Simulation summary

At the r2SCAN+rVV10 level, Fr2AgGaCl6 [Fm-3m] shows a mean Bader charge (Fr) of 0.88 e, a mean Bader charge (Ag) of 0.68 e, a mean Bader charge (Ga) of 1.67 e and a mean Bader charge (Cl) of -0.68 e.
At the r2SCAN level, Zr3NiAs2 [Pnma] shows a mean Bader charge (Zr) of 1.31 e, a mean Bader charge (Ni) of -0.82 e and a mean Bader charge (As) of -1.56 e.
According to r2SCAN, IrPd2Bi4 [C2/m] has a mean Bader charge (Ir) of -0.78 e, a mean Bader charge (Pd) of -0.46 e and a mean Bader charge (Bi) of 0.42 e.
At the r2SCAN+rVV10 level, Ga2AsSe4 [P4/nnc] shows a mean Bader charge (Ga) of 1.07 e, a mean Bader charge (As) of 0.49 e and a mean Bader charge (Se) of -0.66 e.
According to r2SCAN, Y2Co2Al [Cmmm] has a mean Bader charge (Y) of 1.55 e, a mean Bader charge (Co) of -1.13 e and a mean Bader charge (Al) of -0.83 e.
At the r2SCAN+rVV10 level, Rb2Ce2Se5 [Cmce] shows a mean Bader charge (Rb) of 0.80 e, a mean Bader charge (Ce) of 1.83 e and a mean Bader charge (Se) of -1.05 e.
At the r2SCAN+U level, orthorhombic samarium chromite shows a mean Bader charge (Sm) of 2.19 e, a mean Bader charge (Cr) of 1.85 e and a mean Bader charge (O) of -1.35 e.
At the r2SCAN+U level, K4U3Si4O17 [C2/m] shows a mean Bader charge (K) of 0.90 e, a mean Bader charge (U) of 2.84 e, a mean Bader charge (Si) of 3.31 e and a mean Bader charge (O) of -1.49 e.
At the r2SCAN level, Sc4NiBi2 [I4/mcm] shows a mean Bader charge (Sc) of 1.42 e, a mean Bader charge (Ni) of -2.36 e and a mean Bader charge (Bi) of -1.66 e.
At the r2SCAN+rVV10 level, Cs3Cd2InBr8 [P-3m1] shows a mean Bader charge (Cs) of 0.88 e, a mean Bader charge (Cd) of 1.00 e, a mean Bader charge (In) of 0.75 e and a mean Bader charge (Br) of -0.67 e.
At the r2SCAN level, CrNiP2 [Pmc21] shows a mean Bader charge (Cr) of 0.92 e, a mean Bader charge (Ni) of 0.22 e and a mean Bader charge (P) of -0.57 e.
According to r2SCAN, Ti3PdZn2 [Pmmm] has a mean Bader charge (Ti) of 1.09 e, a mean Bader charge (Pd) of -1.42 e and a mean Bader charge (Zn) of -0.92 e.
According to r2SCAN, Y2NiCu4Ga3 [P-4m2] has a mean Bader charge (Y) of 1.75 e, a mean Bader charge (Ni) of -0.42 e, a mean Bader charge (Cu) of -0.55 e and a mean Bader charge (Ga) of -0.29 e.
At the r2SCAN+rVV10 level, Rb5GaBr6 [C2/m] shows a mean Bader charge (Rb) of 0.83 e, a mean Bader charge (Ga) of 0.67 e and a mean Bader charge (Br) of -0.81 e.
According to r2SCAN, La2PdCu3Sb4 [P-4m2] has a mean Bader charge (La) of 1.58 e, a mean Bader charge (Pd) of -0.69 e, a mean Bader charge (Cu) of -0.16 e and a mean Bader charge (Sb) of -0.50 e.
According to r2SCAN, LaSeS [I4/mmm] has a mean Bader charge (La) of 1.89 e, a mean Bader charge (Se) of -0.60 e and a mean Bader charge (S) of -1.29 e.
According to r2SCAN+rVV10, C4H12Cu3N20 [P-1] has a mean Bader charge (Cu) of 1.12 e, a mean Bader charge (C) of 0.30 e, a mean Bader charge (N) of -0.30 e and a mean Bader charge (H) of 0.12 e.
According to r2SCAN+rVV10, BaSrPd2As2 [P-3m1] has a mean Bader charge (Ba) of 1.31 e, a mean Bader charge (Sr) of 1.44 e, a mean Bader charge (Pd) of -0.56 e and a mean Bader charge (As) of -0.81 e.
At the r2SCAN level, V3Se2S2 [C2/m] shows a mean Bader charge (V) of 1.40 e, a mean Bader charge (Se) of -1.01 e and a mean Bader charge (S) of -1.09 e.
According to r2SCAN+U, Co3TeO8 [P63mc] has a mean Bader charge (Co) of 1.57 e, a mean Bader charge (Te) of 3.35 e and a mean Bader charge (O) of -1.01 e.
According to r2SCAN+rVV10, ZnSbO2Cl [P21/m] has a mean Bader charge (Zn) of 1.32 e, a mean Bader charge (Sb) of 1.95 e, a mean Bader charge (O) of -1.29 e and a mean Bader charge (Cl) of -0.68 e.
According to r2SCAN, TiVAl [P63/mmc] has a mean Bader charge (Ti) of 0.89 e, a mean Bader charge (V) of -0.27 e and a mean Bader charge (Al) of -0.62 e.
At the r2SCAN level, FeRuRh2Ir4 [P4/mmm] shows a mean Bader charge (Fe) of 0.79 e, a mean Bader charge (Ru) of 0.15 e, a mean Bader charge (Rh) of 0.10 e and a mean Bader charge (Ir) of -0.28 e.
At the r2SCAN level, Sr2MgAg3 [Fmmm] shows a mean Bader charge (Sr) of 1.35 e, a mean Bader charge (Mg) of 0.90 e and a mean Bader charge (Ag) of -1.20 e.